Calculated properties

Task: estimate the DFT-PBEsol result for the band of the Si-O stretch of OH bonded to Si (mixed with the bend of OH bonded to Si; motion of the slab's own bonds; 6 modes per cell) at the reacting site before the step O-H* + Mo(NtBu)2(NMe2)2 → O-Mo(NtBu)2(NMe2)* + HNMe2 on α-cristobalite SiO2(101) with 4.9 single silanols per nm² (1.6 nm² cell) (remark: not checked against measurements; rough, from few k-points).
Answer: IR band intensity per simulation cell (sum over both field directions parallel to the surface) 790 km/mol